Computed values

Within r2SCAN, Cu on Ga's site in GaAl3P4 [P-43m] (an ordered alloy) is found to have a d_min(Cu–P), q = +1 of 2.32 Å, an off-center displacement of Cu (charge state +1) of 0.00 Å, a d_min(Cu–P), q = 0 of 2.29 Å, an off-center displacement of Cu (charge state 0) of 0.08 Å, a d_min(Cu–P), q = -1 of 2.31 Å and an off-center displacement of Cu (charge state -1) of 0.01 Å.
Within DD-RSH-CAM, a copper interstitial defect in AlGa₃P₄ [P-43m] (ordered phase of the alloy) (remark: this charge state isn't settled) is found to have a d_min(Cu–P), q = +1 of 2.40 Å and a d_min(Cu–P), q = 0 of 2.41 Å.